Computed values

compound  symmetry  case  theory  remark  formation energy [eV]
Hg₂ZnS₂Se  P3m1, no. 156  neutral Hg on the Zn site, 24-atom simulation cell, with respect to the elemental phases  DFT-PBEsol  doubtful: it includes the strain energy of another functional's geometry  0.60